hybrid DFT (HSE06) run on α-Al2O3 (R-3c), Ge on Al's site, charge 0, spin 1/2, about C3 symmetry, nucleus: Al with 6 O at 1.86 to 1.97 Å, 2.75 Å from the atom with the most spin (remark: this charge is never the stable one; the isotropic part lacks core polarization) finished: principal ²⁷Al hyperfine value (smallest in size) = -1.84 MHz, principal ²⁷Al hyperfine value (middle in size) = -3.58 MHz, principal ²⁷Al hyperfine value (largest in size) = -3.58 MHz
hybrid DFT (HSE06) run on AlN, Si incorporated on the N sublattice, charge 0, spin 1/2, about C1 symmetry, nucleus: Al with 3 N at 1.86 to 1.89 Å and 1 Si at 2.27 Å, 2.27 Å from the atom with the most spin (remark: the isotropic part lacks core polarization) finished: principal ²⁷Al hyperfine value (smallest in size) = 87.8 MHz, principal ²⁷Al hyperfine value (middle in size) = 89.0 MHz, principal ²⁷Al hyperfine value (largest in size) = 143 MHz